[HSE06] Ta2BaO6 [P-31m], Ta(i): transition level above valence band (+2/+1) = 4.43 eV, transition level below conduction band (+2/+1) = 1.50 eV, transition level above valence band (+1/0) = 4.73 eV, transition level below conduction band (+1/0) = 1.20 eV, transition level above valence band (0/-1) = 4.83 eV, transition level below conduction band (0/-1) = 1.10 eV
[r2SCAN with HSE06 band edges] Cd2OSe [I-42d], In on Cd's site (remark: further charges may be stable): transition level above valence band (+1/0) = 0.83 eV, transition level below conduction band (+1/0) = 0.01 eV